First-principles data

* HfZrO4 (Pc), W on Hf's site next to interstitial H, polar orthorhombic phase, Hf and Zr in alternate (001) planes, charge 0, spin 1/2, about C1 symmetry, nucleus: W with 1 H at 1.65 Å and 7 O at 2.05 to 2.22 Å, part of the defect and with the most spin: PBEsol on HSE06 geometries (remark: transition-metal guests' couplings missed their lab check; the orbital term is left out, and may be large; the isotropic part lacks core polarization) axial ¹⁸³W hyperfine coupling b (A∥ = a + 2b) -33.3 MHz
* monoclinic gallia, C_O-V_O associate, O sites: CN = 4 to Ga, d_avg = 2.01 Å, and CN = 3 to Ga, d_avg = 1.87 Å, M = 1 μB (q = -1), 0 μB (q = -2), metastable at q = -1: HISS + one-dimensional multiphonon theory with HSE06 coupling (remark: one charge is never the lowest (negative U); such values missed their lab check badly, and real capture can be far faster) direct multiphonon capture cross-section at 300 K (electron capture at charge -1) 4.9e-18 cm²
* amorphous In-Ga-Zn oxide (In:Ga:Zn = 2:3:1), Ga atom (bonded to 5 O at 1.83 to 2.06 Å), defect-free, quenched sample 3: HSE06 on r2SCAN geometries (remark: such values missed their lab check; a learned potential made the glass) quadrupole coupling C_Q of ⁷¹Ga 8.6 MHz
* gaseous CBr3, name: tribromomethyl radical: binary-encounter-Bethe (BEB) theory on G0W0 levels//ωB97X-D3(BJ) (remark: not checked against measurements) total electron-impact ionization cross section at 70 eV 14.5 Å², total electron-impact ionization cross section at 100 eV 13.6 Å², total electron-impact ionization cross section at 200 eV 10.2 Å², total electron-impact ionization cross section at 500 eV 5.73 Å², total electron-impact ionization cross section at 1000 eV 3.41 Å²
* amorphous InGaZnO₄ with 6.9 OH groups/nm², N atom (in C4H13N2OZr; bonded to 2 C and Zr) of the adsorbed product of the step O-Zr(NMe2)3* + H2O → O-Zr(NMe2)2(OH)* + HNMe2 (earlier: Zr(NMe2)4 binds at O-H and loses NMe2 as HNMe2), θ = 0.86 nm⁻²: PBEsol ΔSCF on r2SCAN+rVV10 geometries (remark: not checked against measurements; one small patch, and a learned potential made the glass; the surface is metastable, as it has a lower form; the product may have lower forms) core-level N 1s binding-energy shift (relative to N bonded to 2 C and Zr in gaseous Zr(NMe2)4) -0.32 eV
* 2H-aluminium nitride, Li_Al-Sc_Al associate, charge +1, spin 3/2, about Cs symmetry, nucleus: Al with 4 N at 1.85 to 1.91 Å, 1.91 Å from the atom with the most spin, mean of 2 alike: DFT-HSE06 (remark: the isotropic part lacks core polarization) isotropic ²⁷Al hyperfine coupling a -8.80 MHz, axial ²⁷Al hyperfine coupling b (A∥ = a + 2b) 0.44 MHz
* an O vacancy with 2 N in place of 2 O beside it near the interface of amorphous Al2O3 on amorphous InGaZnO4, 2.4 Å into the amorphous InGaZnO4 from interface 1: HISS (remark: one site in one model; shallow levels aren't counted; involves a charge at which two N have bonded as N2 or its anion; a nearby site is lower; a lower state of another sort isn't counted; the defect moves or rebonds away from this site; includes a wider rearrangement of the stack) stable charge with the Fermi level at the VBM of amorphous InGaZnO4 6 e
* Si–N bond rupture upon HCl attack on the silicon nitride model compound Si(NH₂)₃-N(SiH₃)₂ in aqueous media, 3 extra explicit H2O, [preassociated etchant] = 1 M, direct route, no adduct: ωB97M-V/C-PCM//B3LYP-D4 (remark: this method missed its lab check; another of the molecules may react from a side branch more easily; ωB97M-V's Si-N barriers are far below those from measured etch rates) Gibbs energy barrier at 25 °C (largest rise from the reactants or any minimum reached first) 93.6 kJ/mol, log10 of the Eyring rate per bond in s⁻¹ (25 °C, 1 mol/L of preassociated etchant) -3.6
* Ti(CH₃)Cl₃* → Ti(CH₃)Cl₂* + Cl* on Si-terminated C54-TiSi₂(111) with 17.6 H/nm² preadsorbed, periodic surface cell of 1.36 square nanometres: harmonic transition-state theory on optB88-vdW//rev-vdW-DF2 (remark: the same calculation in rev-vdW-DF2 missed its lab check on clean surfaces' barriers; the layer has a lower arrangement that the search missed; the barrier may be far too high, as the path may not begin at the reactant's lowest pose; the saddle has no imaginary mode on a rigid slab; the surface itself rearranges; the search may have missed a lower arrangement of the layer; may include a further rebuilding of the surface; may be too fast, as any rise to the separated fragments isn't counted) log10 of the reaction probability per collision from the gas (300 °C, if the layer doesn't block it) -7.9
* adsorbed RuO₄ on Ru(0001) with preadsorbed CH₃ at 5.9 per nm², periodic surface cell of 1.02 square nanometres: rev-vdW-DF2 (remark: an adsorbed state may be short-lived; it may split as it lands) shortest bond from adsorbate Ru to surface Ru 2.48 Å, shortest bond from adsorbate O to surface Ru 1.96 Å, longest Ru-O bond length within the adsorbate 2.14 Å
* bixbyite In2O3 (Ia-3), interstitial F, charge -1, C3 symmetry, local vibrational mode: the highest of 2, mostly of atoms other than the defect's F, 2-fold degenerate: DFT-r2SCAN (remark: may lie within the host's longitudinal optical band) share of the mode's kinetic energy (on the defect's F) 0.03
* Al₂SiO₅/GaN(0001), added Ge atom (bonded to 3 N at 2.02 to 2.06 Å; 0.6 Å into the GaN from the interface at the Ga face (0001) of GaN) at a Ga dangling bond (backed by three N) with Ge in place of the Ga (charge 0; 0.6 Å into the GaN from the interface at the Ga face (0001) of GaN) in a stack: DFT-HSE06 (remark: one small model of the interface) intrinsic-atomic-orbital (IAO) charge of Ge (ground state) 0.67 e